Calculated properties

1. 4H-silicon carbide, Ti at the Si position, 4H, Si(k) site, neutral charge state, defect concentration 1×10²⁰ cm⁻³, directionally averaged: HSE06 (partly with r2SCAN force constants) + T-matrix and Boltzmann transport (remark: the same calculation in r2SCAN missed its lab check; from a small supercell, whose images affect the defect strongly) lattice thermal conductivity at 300 K with defect scattering from the mass difference only 351 W/(m K), κ_L (300 K, defect IFC perturbation only) 308 W/(m K)